Computed values

## Ru3IrO8 (space group Cmmm), -1% biaxial strain in the (010) plane
r2SCAN results
remark: doubtful
longest distance from O to its first shell of neighbours: 1.999 Å

## Zr3Si3N8 (space group Pm)
MACE-MPA-0+D3(BJ) (machine-learned potential) results
remark: without LO-TO splitting
top optical phonon: 792 cm-1